Rb₂SnF₆ [P-3m1]
functional: r2SCAN
electric field gradient Vzz at F: 10.8 ×10²¹ V/m²
electric field gradient asymmetry η at the fluorine nucleus: 0.09

Ho₃NTe₃ [P2₁/c]
functional: r2SCAN+rVV10
E_form: -1.79 eV/atom

MnNiPtAl [I-4m2]
functional: r2SCAN
Al 3p orbital occupancy per atom: 2.6
EF-referenced center of mass of the occupied Al 3p partial DOS: -4.25 eV

SrZrO₃ [C2/m]
functional: r2SCAN
E_hull: 109 meV/atom
crystal binding energy relative to isolated atoms: 6.69 eV/atom
volumetric mass density: 4.91 g/cc
measured: SrZrO3 (Pnma): density = 5.48 g/cm³